HSE run on AlCd₈ (No. 139) finished: energy of formation = 0.05 eV per atom
WC run on Hf4Nb4Ni3Pd (I4mm) (remark: doubtful: it includes the strain energy of another functional's geometry) finished: energy of formation = -0.25 eV per atom
HSE run on Ti₂GeSi₃ (No. 8) (remark: doubtful: it includes the strain energy of another functional's geometry) finished: energy of formation = -0.34 eV per atom
PET-MAD-S 1.6 (machine-learned potential) run on Y3Cd2Ag (P4/mmm) finished: energy of formation = -0.38 eV per atom
rSCAN run on WZr₃O₈ (No. 1) (remark: doubtful: it includes the strain energy of another functional's geometry) finished: energy of formation = -3.25 eV per atom
HSE run on Pd₃NaB (No. 191) finished: energy of formation = -0.43 eV per atom
r²SCAN run on V2RuNiSn2 (I-42d) finished: energy of formation = -0.14 eV per atom
vdW-DF3-opt1 run on MgCd3S2Te2 (Pm) (remark: doubtful: it includes the strain energy of another functional's geometry) finished: energy of formation = -0.65 eV per atom